GGA-PBEsol gives Mn4ScN5 (011) (Immm) an E_vac − EF of 4.61 eV.

r²SCAN gives Ti2Co3Si (10-11) (P63/mmc) an E_vac − EF of 3.86 eV.

r²SCAN gives Tl2Hf7N6 (0001) (R-3m) an E_vac − EF of 4.18 eV.

r²SCAN gives Co3GaB (210) (Pm-3m) an E_vac − EF of 4.79 eV.

r²SCAN predicts that NaCaPt6Au2B2 (0001) (P6/mmm) has an E_vac − EF of 4.18 eV.

r²SCAN gives Mn3Fe9Sn8 (10-11) (R-3m) an E_vac − EF of 4.35 eV.

r²SCAN gives Ag5Ga6O12 (100) (I-4) an E_vac − EF of 6.09 eV.

r²SCAN predicts that BaPdPt2 (0001) (R-3m) has an E_vac − EF of 2.11 eV.